First-principles data

Within DFT (r2SCAN), CIr₂W₂ (P6₃/mmc) is found to have a magnetization M of 0.0 μB/atom.